crystal & case & method & remark & result \\
\hline
4H-SiC(112̄0) covered with hydrogen except at the reacting site & band of the bend of SiH bonded to three C (mixed with the motion of the slab's own bonds; skeletal bend at C bonded to four Si; the 3rd highest in wavenumber of 3 such; one mode per cell) at the reacting site after the step SiH4(g) → SiH3* + H* (at two bonded surface atoms (bare Si and bare C)), 1.1 nm² supercell & r2SCAN+rVV10 & not checked against measurements; the product may have lower forms; less sure, as it couples to atoms that were held & surface-normal component of the infrared intensity per cell 0.9 km/mol \\
hydroxylated monoclinic HfO2(-111), with 2.3 terminal OH and 2.3 bridging OH per nm² & band of the skeletal bend at C bonded to C and three F (mixed with the skeletal bend at Hf bonded to seven O; skeletal bend at C bonded to C and two O; the 4th highest in wavenumber of 4 such; one mode per cell) at the reacting site after the step OH* + CF3COOH → O2CCF3* + H2O, 1.3 nm² cell & PBEsol & not checked against measurements; the product may have lower forms & surface-normal component of the infrared intensity per cell 0.0 km/mol \\
β-Si3N4(0001) with 6.0 NH2 and 6.0 NH per nm² & band of the Si-C stretch of CH2 bonded to C and Si (mixed with the skeletal bend at Si bonded to C, two Cl and N; 2 modes per cell) at the reacting site after the step N-H* + Si(nPr)Cl3 → N-Si(nPr)Cl2* + HCl, 1.5 nm² cell & r2SCAN+rVV10 & not checked against measurements; the product may have lower forms & surface-normal component of the infrared intensity per cell 2.0 km/mol \\
α-cristobalite SiO₂(101) surface with 2.4 trimethylsiloxy and 2.4 OH groups per nm² & band of the antisymmetric Si-O stretch of O bonded to two Si (the higher in wavenumber of 2 such; one mode per cell), 1.6 nm² supercell & rev-vdW-DF2 & not checked against measurements; one of several forms of this termination & surface-normal component of the infrared intensity per cell 580 km/mol \\
zinc-blende ZnS(110), with one H2S for each top Zn, a third of them split into SH and H & band of the S-H stretch of SH bonded to three Zn (2 modes per cell), 1.2 nm² cell & PBEsol & not checked against measurements; rough, from few k-points & IIR per cell (in-plane, x + y) 750 km/mol \\
Si(111), with one H on each top Si atom & band of the bend of SiH bonded to three Si (8 modes per cell) at the reacting site after the step Si-H* + Hf(NEtMe)4 → Si-Hf(NEtMe)3* + HNEtMe, 1.2 nm² cell & PBEsol & not checked against measurements; the product may have lower forms; rough, from few k-points & IIR per cell (in-plane, x + y) 2500 km/mol \\
clean Si0.25Ge0.75(001)-2×1 & band of the Si-H stretch of SiH bonded to two Ge and Si (one mode per cell) at the reacting site after the step Si2H6(g) → Si2H5* + H* (at the two atoms of one dimer (bare Si and bare Si)), 2.5 nm² supercell & PBEsol & not checked against measurements; the product may have lower forms; rough, from few k-points & IIR per cell (in-plane, x + y) 6.4 km/mol \\
hydroxylated α-Al2O3(0001), with 15.3 bridging OH per nm² & band of the Al-O stretch of OH bonded to two Al (one mode per cell) at the reacting site after the step O-H* + MoCl5 → O-MoCl4* + HCl, 1.4 nm² cell & r2SCAN+rVV10 & not checked against measurements; the product may have lower forms; less sure, as it couples to atoms that were held & surface-normal component of the infrared intensity per cell 4.3 km/mol \\
hydroxylated β-Ga2O3(010), with 5.8 terminal OH and 5.8 bridging OH per nm² & band of the bend of OH bonded to two Ga (the 6th highest in wavenumber of 6 such; 2 modes per cell), 1.4 nm² cell & PBEsol & not checked against measurements & surface-normal component of the infrared intensity per cell 12 km/mol \\
GaN(0001) covered by 3/4 ML OH + 1/4 ML H₂O at Ga atop sites & band of the O-H stretch of weakly hydrogen-bonded OH bonded to Ga (5 modes per cell), 1.0 nm² supercell & rev-vdW-DF2 & not checked against measurements; the slab has an unscreened polarization field & surface-normal component of the infrared intensity per cell 28 km/mol \\
clean Si0.5Ge0.5(001)-2×1 & band of the scissor of AsH2 bonded to Si (one mode per cell) at the reacting site after the step AsH3(g) → AsH2* + H* (at the two atoms of one dimer (bare Si and bare Si)), 2.5 nm² supercell & rev-vdW-DF2 & not checked against measurements; the product may have lower forms & surface-normal component of the infrared intensity per cell 0.7 km/mol \\
bixbyite In₂O₃(111) hydroxylated to 3.4 bridging OH groups per nm² & band of the bend of OH bonded to three In (the lower in wavenumber of 2 such; one mode per cell) at the reacting site before the step O-H* + MoO2Cl2 → O-MoO2Cl* + HCl, 1.8 nm² supercell & r2SCAN+rVV10 & not checked against measurements & surface-normal component of the infrared intensity per cell 1.0 km/mol \\
hydroxylated MgO(111), with 13.1 bridging OH per nm² & band of the bend of OH bonded to three Mg and Mo (the higher in wavenumber of 2 such; one mode per cell) at the reacting site after the step O-H* + MoO2Cl2 → O-MoO2Cl* + HCl, 0.9 nm² supercell & rev-vdW-DF2 & not checked against measurements; the product may have lower forms & surface-normal component of the infrared intensity per cell 100 km/mol \\
clean (110) surface of molybdenum & band of the up-and-down vibration of H bonded to three Mo (mixed with the in-plane vibration of H bonded to three Mo; one mode per cell) at the reacting site after the step NH3 → NH2* + H* (NH3 dissociates at a bond to H), 1.1 nm² supercell & rev-vdW-DF2 & not checked against measurements; the product may have lower forms & surface-normal component of the infrared intensity per cell 0.5 km/mol \\